Task: estimate the r²SCAN result for one B atom captured by the N monovacancy in TaN (tantalum nitride) in #189 (B next to 5 Ta) (remark: not checked against measurements).
Answer: binding energy of interstitial B to the vacancy (positive if they attract, without zero-point energy) 4.73 eV and binding energy of interstitial B to the vacancy (positive if they attract, with zero-point energy) 4.72 eV